[r2SCAN] TiSi2 in Fddd, orthorhombic, C54 structure, axes b < a < c, in tension along [100], other stresses relaxed: tensile modulus at low strain = 326 GPa
[r2SCAN] CoSi2 in Fm-3m, fluorite-type structure, in tension along [100], other stresses relaxed: tensile modulus at low strain = 143 GPa